- Sn2ZnO3 in Pmn2_1, no. 31, sheet, 2L: HLE16 EA 3.34 eV
- In4GaAs3Sb2 in R3m, (11-20) surface, 4.4 Å film: PBEsol EA 3.71 eV
- PbSbO2I(010) slab in P2_1/m, no. 11, 10.6 Å thick: PBEsol EA 3.17 eV
- AgSCO3F3 in R-3, no. 148, sheet, 2L: rev-vdW-DF2 EA 4.22 eV
- Al2AsSb(010) slab in Pmc2_1, no. 26, 14.4 Å thick: r2SCAN EA 3.97 eV
- TlInF3(010) slab in C2/m, no. 12, 8.7 Å thick: HISS EA 2.72 eV
- InAl3As4 in P3m1, (11-20) surface, 6.1 Å film: N12-SX EA 4.10 eV
- Si2Se, neutral Si vacancy (VSi) (next to 4 Si) in a sheet, calculated in a cell of 24 atoms: LDA (remark: doubtful) EA 4.51 eV
- Sr2ZnPAs in P21/m, (100) surface, 7.0 Å film: PBEsol+D3(BJ) EA 2.12 eV
- MgZnO2(100) slab in Pmmn, no. 59, 9.0 Å thick: PBEsol EA 4.02 eV
- AgCd2GaSe4(100) slab in I-42m, no. 121, 9.0 Å thick: HSE06 EA 4.55 eV
- CuI, sheet: HISS EA 2.06 eV
- HCoO2 in R-3m, (11-20) surface, 11.4 Å film: r2SCAN+rVV10 EA 4.98 eV
- GaSe2 in P-1, no. 2, sheet, 4L: TASK EA 3.57 eV
- MgSO4 in I41/amd, (110) surface, 11.6 Å film: r2SCAN+rVV10 EA 2.27 eV
- VPt3S4Se4 in Pm, sheet, 2 layers: HSE06+D3 (remark: doubtful) EA 5.07 eV
- Cd2OS(010) slab in Cm, no. 8, 9.7 Å thick: HSE06 EA 4.37 eV
- HfZrTi2S8 in C2/m, sheet, 2 layers: rev-vdW-DF2 EA 5.85 eV
- SrCaNCl(11-20) slab in R3m, no. 160, 11.2 Å thick: LDA EA 1.99 eV
- MgPb2SSe2(010) slab in Imm2, no. 44, 11.8 Å thick: WC EA 3.44 eV
- KCuO2 in Cmcm, (100) surface, 11.2 Å film: r2SCAN EA 3.39 eV
- CsKS(100) slab in P4/nmm, no. 129, 7.6 Å thick: LDA EA 1.67 eV
- MgHgS2(110) slab in Pmc2_1, no. 26, 10.6 Å thick: v2-sregTM EA 4.30 eV
- Rb2CuTaSe4(010) slab in Fddd, no. 70, 10.4 Å thick: optB88-vdW EA 3.39 eV
- Li2TeS3 in P21/c, (001) surface, 11.5 Å film: sX-LDA EA 4.62 eV
- LaCN2F in Cmcm, (100) surface, 7.7 Å film: HSE06 EA 1.41 eV
- LaPTe, (010) film, about 8 Å thick (on the ordered crystal's own axes): HISS+SOC EA 4.27 eV
- BaOsCoO6(11-20) slab in P312, no. 149, 5.1 Å thick: r2SCAN EA 5.33 eV
- RbK2H2F(110) slab in I4/mmm, no. 139, 11.2 Å thick: r2SCAN EA 0.35 eV
- HfS2, Ti substitutional on Hf (TiHf) in a sheet, 6.25% Ti doping: r2SCAN EA 5.30 eV
- LiAgC2(11-20) slab in P-6m2, no. 187, 5.6 Å thick: HSE06 EA 3.52 eV
- KNaTeBr6 in P312, (11-20) surface, 7.3 Å film: HSE06 EA 4.17 eV